Compound	Symmetry	Case	Functional	Remark	Result
MgAlLuO₄	I4mm	-	GGA-PBEsol	-	directionally averaged hole effective mass (harmonic mean) 1.138 mₑ
LaLuGeI2	-	sheet	GGA-PBEsol	doubtful: the gap is so narrow that the bands may be inverted	effective mass of electrons 0.20 mₑ